DFT results

We ran ωB97M-V//r2SCAN+rVV10 on the ligand transfer F* + Zn(CH3)2 → CH3* + ZnF(CH3), which hands CH3 to a top Al atom (originally bonded to 3 O and 3 F) on fluorinated (0001)-oriented alpha-phase Al2O3, fluorine areal density 15.3×10¹⁴ cm⁻² (1.37 nm² cell) (remark: not checked against measurements; a surface atom is also pulled from its site; the product has a lower form) and found that its net reaction energy including product desorption, relative to the separated reactants is 3.06 eV and its energy of the desorbed gaseous product relative to its adsorbed state is 2.01 eV.